DFT results

When an O atom (bonded to 3 Ga; 3.26 Å from the defect) at interstitial H (charge -1; as H on metal; nearest metals Ga at 1.5 Å, In at 2.3 Å, Ga at 2.3 Å, Ga at 3.5 Å and Ga at 3.5 Å) in amorphous indium-gallium oxide (1:5 In:Ga) is calculated with DFT-r2SCAN (remark: not checked against measurements; a learned potential made the glass; usually not the lowest form at this charge; includes a lasting rearrangement of the glass; without the cell's charged background, about 0.2 eV higher per unit of positive charge; with the core hole its sign may differ), the initial-state O 1s binding-energy shift (relative to its element's mean in the defect-free film) is -0.42 eV and the initial-state O 1s binding-energy shift (relative to the same atom without the defect) is -0.33 eV. When Mg on Si's site next to interstitial C in 4H-SiC [P63mc] (on the quasi-cubic site of Si, net spin 1 μB at charge +1 and 0 μB at charge 0, in a metastable form at charge 0) is calculated with DD-r2SCAN + one-dimensional multiphonon theory with HSE06 coupling (remark: it has rearranged away from the named sites; other routes probably dominate; such values missed their lab check badly, and real capture can be far faster), the direct multiphonon capture cross-section at 300 K (electron capture at charge +1) is 4.3e-22 cm². When 2H-WSe2:Sb (P63/mmc, [Sb] = 3.2×10²⁰ cm⁻³, 1% of Se sites) (bulk layered crystal, periodic array of neutral dopants, at the undoped r2SCAN+rVV10 lattice, no spin-orbit coupling) is calculated with r2SCAN on r2SCAN+rVV10 geometries (remark: not checked against measurements; the sampled k-points may miss some valleys), the Fermi level below the valence band edge is 0.182 eV and the Fermi level below the conduction band edge is 1.293 eV. When the reaction H2* → 2 H* on Co/Si-terminated CoSi(100) precovered with 13.7 Si per nm² (1.17 nm² cell) is calculated with harmonic transition-state theory on rev-vdW-DF2 (remark: this method missed its lab check on clean surfaces' barriers), the log10 of the forward rate constant in s⁻¹ (200 °C) is 3.7, the log10 of the forward rate constant in s⁻¹ (300 °C) is 4.6, the log10 of the forward rate constant in s⁻¹ (400 °C) is 5.3, the log10 of the backward rate constant in s⁻¹ (300 °C, per site at unit coverages) is 0.4 and the log10 of the reaction probability per collision from the gas (300 °C) is -6.6. We ran optB88-vdW//rev-vdW-DF2 on the reaction N2H4* → 2 NH2* on Ir(111) precovered with 1.9 acac per nm² (1.61 nm² cell, acac: acetylacetonate) (remark: not checked against measurements) and found that its reaction energy (each species adsorbed separately) is -0.97 eV. We ran DD-r2SCAN on S on O's site next to interstitial H in monoclinic HfO2 [P21/c] (in its lowest form at each charge) (remark: not checked against measurements) and found that its lowest principal value of the elastic dipole (positive if it expands the crystal) (charge +1, Fermi level at the valence band top) is -1.9 eV, its middle principal value of the elastic dipole (positive if it expands the crystal) (charge +1, Fermi level at the valence band top) is 9.6 eV and its highest principal value of the elastic dipole (positive if it expands the crystal) (charge +1, Fermi level at the valence band top) is 23.0 eV. We ran ωB97M-V//r2SCAN+rVV10 on the ligand transfer F* + AlCl(CH3)2 → Cl* + AlF(CH3)2, which hands Cl to a top In atom (originally bonded to 6 F; already with 2 Cl in place of as many F) on (01-12)-oriented InF3 surface (1.17 nm² cell) (remark: not checked against measurements) and found that its adsorption energy before reaction (negative if bound) is -2.31 eV. When a free-standing (0001) nanofilm (thickness 0.79 nm) of hexagonal Co [P63/mmc] (4 atomic layers, with 9.6 H atoms/nm² adsorbed in an ordered layer on the top face, 300 K, current along [11-20]) is calculated with DFT-PBEsol (remark: not checked against measurements), the ballistic conductance per width is 10.7 G₀/nm, the ballistic conductance per cross-sectional area is 1.04 ×10¹⁵ S/m², the ratio to the bulk's ballistic conductance per area is 0.934, the ratio to the bulk's conductivity (at the same constant relaxation time) is 0.797 and the share of the ballistic conductance in the majority spin channel is 43 %. When a surface Cu atom (bonded to 9 Cu, and to C of the adsorbate; 0.1 Å above the adsorbate-free surface's top heavy atom; one of 5 alike) beside the adsorbed product of the step ZnEt* → Zn* + Et* (earlier: ZnEt2 dissociates at its bond to Et) on uncovered (111) face of copper (coverage 1.14 per nm²) is calculated with PBEsol ΔSCF on r2SCAN+rVV10 geometries (remark: its lab check passed, but had no case like this; the product may have lower forms), the core-level Cu 2p3/2 binding energy (from the Fermi level, calibrated to one measured line) is 932.66 eV and the core-level Cu 2p3/2 binding-energy shift (relative to the substrate's own line) is -0.15 eV. When a Si atom (bonded to 1 F at 1.59 Å, 1 O at 1.64 Å and 2 Si at 2.33 to 2.37 Å; bonded to the added F; 0.8 Å into the Si from the interface) at a regular Si-Si bond with added 2 F (charge 0; 1.1 Å into the amorphous SiO2 from the interface) in a stack of SiO2/Si(001) stack is calculated with r2SCAN ΔSCF on HSE06 geometries (remark: atoms' shifts narrowly missed their lab check; one small model of the interface; atoms move off their sites; the frozen core made Si's shifts 12% too large in test molecules), the core-level Si 2p binding-energy shift (relative to the same atom without the defect) is 1.01 eV. We ran DFT-r2SCAN on a Zn atom (bonded to 4 O; 2.83 Å from the defect) at interstitial H (charge -1; as a hydroxyl; nearest metals Ga at 2.4 Å, Ga at 2.6 Å, Zn at 2.6 Å, Zn at 2.8 Å and Zn at 3.0 Å) in amorphous gallium-zinc oxide (1:2 Ga:Zn) (remark: such values missed their lab check; a learned potential made the glass; metals trap two of the electrons, and in HSE06 such forms are almost never as stable as charge +1) and found that its quadrupole coupling C_Q of ⁶⁷Zn is -16.7 MHz and its field-gradient asymmetry η is 0.12. We ran HSE06+D3(BJ)//r2SCAN+rVV10 on Au_6/β-Si3N4(10-10) with surface NH2 and NH densities of 4.5 and 4.5 nm⁻², respectively (lowest form found, unreacted with the surface) (remark: the same calculation in r2SCAN+rVV10 missed its lab check) and found that its binding energy per atom against free atoms (positive if bound) is 2.54 eV and its energy to split into adsorbed clusters of 4 and 2 atoms is 0.25 eV.